Computed values

* ScRuC2 [P4/nmm]: PET-OMat-S (machine-learned potential) (remark: without LO-TO splitting) top optical phonon 1218 cm-1
* CuNb [Pm-3m]: PET-OMat-S (machine-learned potential) (remark: without LO-TO splitting) top optical phonon 165 cm-1
* RbKCdTe [F-43m]: HSE06 hybrid DFT (remark: without LO-TO splitting) top optical phonon 95 cm-1
* SrCaCuO2F2 [Cmcm]: DFT (PBEsol) (remark: without LO-TO splitting) top optical phonon 530 cm-1
* Sn6SSeTe4 [Cm]: PET-MAD-S 1.6 (machine-learned potential) (remark: without LO-TO splitting) top optical phonon 178 cm-1
* BaScAuTe3 [Cmcm]: DFT (PBEsol) (remark: without LO-TO splitting) top optical phonon 205 cm-1
* ordered Al0.5Ga0.5VO4 [Cm]: MACE-MPA-0 (machine-learned potential) (remark: without LO-TO splitting) top optical phonon 905 cm-1
* CsRb3Mn2Sb4 [Amm2]: MACE-MPA-0 (machine-learned potential) (remark: without LO-TO splitting) top optical phonon 206 cm-1
* AlHfTi2N4 [P2/m]: PET-OMat-S (machine-learned potential) (remark: without LO-TO splitting) top optical phonon 651 cm-1
* BaBiN3 [Pm-3m]: DFT (PBEsol) (remark: without LO-TO splitting) top optical phonon 562 cm-1
* Al3S4 [C2/m]: DFT (PBEsol) (remark: without LO-TO splitting) top optical phonon 453 cm-1
* Sr2SnAs2 [Immm]: PET-OMAD-S (machine-learned potential) (remark: without LO-TO splitting) top optical phonon 203 cm-1
* C4H5BrClN3 [P-1], under an applied pressure of 1 GPa: r2SCAN+D3(BJ) (remark: without LO-TO splitting) top optical phonon 3524 cm-1
* Y3ZrAs4 [Cmmm]: PET-OMat-S (machine-learned potential) (remark: without LO-TO splitting) top optical phonon 220 cm-1
* CsBrF2 [R-3m]: PET-MAD-S 1.6 (machine-learned potential) (remark: without LO-TO splitting) top optical phonon 472 cm-1
* Rb2AuCuTe2 [C2/m]: PET-OMat-S+D3(BJ) (machine-learned potential) (remark: without LO-TO splitting) top optical phonon 261 cm-1